Q: What does DFT (r2SCAN) give for an As-on-P substitution (AsP) (4-fold site) in strontium zinc phosphide Sr2Zn2P3 (P-1) (1 out of 12)?
A: The substitutional energy is 0.06 eV.

Q: What does r2SCAN+SOC give for In substituting for Ge (next to 1 Ge and 3 Si) in Ge3Si7C2 (P3m1) (1 in 12) (remark: doubtful: it includes the strain energy of another functional's geometry)?
A: The substitutional energy is 1.47 eV.

Task: estimate the hybrid DFT (HSE06) result for a Cu-on-Rh substitution (CuRh) in Zr-Rh-Au compound ZrRhAu (I4mm) (1 out of 9) (remark: doubtful: it includes the strain energy of another functional's geometry).
Answer: substitutional energy 0.52 eV

Task: estimate the optB88-vdW result for a Mg-on-Cd substitution (MgCd) (site 4 of 6) in cadmium mercury selenide Cd6HgSe7 (R3m) (1 out of 18) (remark: doubtful: it includes the strain energy of another functional's geometry).
Answer: substitutional energy -1.55 eV

Q: What does hybrid DFT (HSE06) give for an In-on-Si substitution (InSi) in yttrium copper silicide Y2Cu3Si (Pmm2) (1 out of 4)?
A: The substitutional energy is 0.68 eV.

Task: estimate the hybrid DFT (HSE06) result for Si substituting for In in RbInAs (C2/m) (1 in 12) (remark: doubtful: it includes the strain energy of another functional's geometry).
Answer: substitutional energy 1.40 eV

Task: estimate the DFT (LDA) result for a B-on-Ge substitution (BGe) (next to 4 Sn) in tin germanide Sn5Ge7 (P3) (1 out of 21) (remark: doubtful: it includes the strain energy of another functional's geometry).
Answer: substitutional energy 0.85 eV

Q: What does DFT (PBEsol) give for Pb substituting for Si in La2Ru2GeSi (P4mm) (1 in 4)?
A: The substitutional energy is 1.77 eV.

Q: What does hybrid DFT (HSE06) give for a Li-on-Mg substitution (LiMg) in barium magnesium oxide Ba3MgO (Pm-3m) (1 out of 8) (remark: doubtful: it includes the strain energy of another functional's geometry)?
A: The substitutional energy is 0.24 eV.

Task: estimate the PET-OMat-S (machine-learned potential) result for a N-on-C substitution (NC) (site 1 of 8) in NbSi3C4 (Pm) (1 out of 16).
Answer: substitutional energy -1.83 eV

Task: estimate the DFT (PBEsol) result for a P-on-O substitution (PO) in iron oxide Fe3O4 (I41/amd) (1 out of 16) (remark: doubtful).
Answer: substitutional energy 3.37 eV

Task: estimate the hybrid DFT (HSE06) result for a Br-on-O substitution (BrO) (next to 4 Ta) in magnesium tantalum oxide Mg3Ta6O11 (P-3m1) (1 out of 22) (remark: doubtful: it includes the strain energy of another functional's geometry).
Answer: substitutional energy 7.93 eV